Simulation summary

Crystal, Space group, Method, Result
Ag4Au7Ge, P-1, r2SCAN, mean Bader basin volume (Ag) 16.1 Å³; mean Bader basin volume (Au) 19.6 Å³; mean Bader basin volume (Ge) 15.0 Å³
Ta3C2As, P63/mmc, r2SCAN, mean Bader basin volume (Ta) 11.9 Å³; mean Bader basin volume (C) 11.7 Å³; mean Bader basin volume (As) 19.2 Å³